Simulation summary

| compound | case | method | remark | atoms-in-molecules (AIM) charge on xenon [e] | largest shift in position of a host atom [angstrom] | glass strain energy [eV] |
|---|---|---|---|---|---|---|
| amorphous SiO2 structure of typical density obtained via bond-switching moves | one Xe atom, at one cell's bottleneck, in a ring of 10 Si and 10 O atoms, centred 2.56 Å from the nearest atom of the undisturbed glass, closest contact Xe to O 2.92 Å, at the transition state | r²SCAN+rVV10 | the glass is a bond-switching model | 0.06 | 0.37 | 0.55 |